First-principles data

1. AgAsS [Pnma]: r2SCAN mass density 5.08 g/cm³, E_hull (compound itself excluded from the hull) 17 meV/atom, cohesive energy (E_coh) 3.02 eV/atom
2. Bi2FeGaO6 [R3]: r2SCAN+U mass density 8.58 g/cm³, E_hull (compound itself excluded from the hull) 36 meV/atom
3. orthorhombic VCo [Pmma], ISPIN = 1: r2SCAN mass density 7.95 g/cm³, cohesive energy (E_coh) 4.70 eV/atom, DOS(EF) 1.177 per eV per atom
4. monoclinic As₂TeS₂ [C2]: r2SCAN+rVV10 mass density 4.29 g/cm³, E_hull (compound itself excluded from the hull) 22 meV/atom, cohesive energy (E_coh) 3.06 eV/atom
5. TiO2 [Pn-3m]: r2SCAN+rVV10 mass density 3.57 g/cm³, E_hull (compound itself excluded from the hull) 239 meV/atom, cohesive energy (E_coh) 6.68 eV/atom [measured: TiO2 (phase not stated): density 4.26 g/cm³ (theoretical density), cohesive energy 6.45 eV per atom (heats of formation)]
6. orthorhombic ordered BeSe₀.₅S₀.₅ [Pmn2₁]: r2SCAN+rVV10 mass density 3.42 g/cm³, E_hull (compound itself excluded from the hull) 12 meV/atom, cohesive energy (E_coh) 4.47 eV/atom
7. triclinic Ni₃GaO₇ [P-1]: r2SCAN mass density 5.35 g/cm³, cohesive energy (E_coh) 4.50 eV/atom
8. hexagonal ScTc₂ [P6₃/mmc]: r2SCAN mass density 7.94 g/cm³, E_hull (compound itself excluded from the hull) 11 meV/atom, cohesive energy (E_coh) 5.83 eV/atom, DOS(EF) 0.90 per eV per atom
9. TlAuTe [Pbca]: r2SCAN mass density 9.24 g/cm³, E_hull (compound itself excluded from the hull) 7 meV/atom, cohesive energy (E_coh) 2.84 eV/atom
10. LiSr3CeMgCd4As7 [R3m]: r2SCAN mass density 5.40 g/cm³, cohesive energy (E_coh) 3.15 eV/atom, DOS(EF) 0.132 per eV per atom
11. monoclinic K₂PdV₂O₇ [C2/c]: r2SCAN+rVV10 mass density 3.59 g/cm³, E_hull (compound itself excluded from the hull) 38 meV/atom, cohesive energy (E_coh) 5.20 eV/atom
12. tetragonal K₂Au [I4/mcm]: r2SCAN mass density 3.76 g/cm³, E_hull (compound itself excluded from the hull) 37 meV/atom, cohesive energy (E_coh) 1.91 eV/atom, DOS(EF) 0.42 per eV per atom
13. ReTcB4 [Pmma]: r2SCAN mass density 10.04 g/cm³, E_hull (compound itself excluded from the hull) -3 meV/atom, cohesive energy (E_coh) 6.90 eV/atom, DOS(EF) 0.20 per eV per atom
14. HgGe5Si2As2 [I-4m2]: r2SCAN mass density 5.53 g/cm³, E_hull (compound itself excluded from the hull) 75 meV/atom, cohesive energy (E_coh) 3.47 eV/atom, DOS(EF) 0.04 per eV per atom
15. trigonal Re₃OsO [P-3m1]: r2SCAN mass density 18.61 g/cm³, E_hull (compound itself excluded from the hull) 21 meV/atom, cohesive energy (E_coh) 7.24 eV/atom, DOS(EF) 0.39 per eV per atom
16. tetragonal ordered Ga₀.₇₅Al₀.₂₅P [I-42m]: r2SCAN mass density 3.67 g/cm³, E_hull (compound itself excluded from the hull) 3 meV/atom, cohesive energy (E_coh) 3.78 eV/atom